Computed values

formula & system & theory & remark & ⁶⁷Zn NMR quadrupolar coupling parameter C_Q [MHz] & ηQ \\
\hline
amorphous InGaZnO4 of low density (5.24 g/cm³) & Zn atom (bonded to 4 O; 3.15 Å from the defect) at interstitial H (charge +1; as a hydroxyl; nearest metals Ga at 2.3 Å, Zn at 2.6 Å, In at 2.6 Å, Zn at 3.1 Å and Zn at 3.4 Å) & DFT (r2SCAN) & such values missed their lab check; a learned potential made the glass & -20.2 & 0.34 \\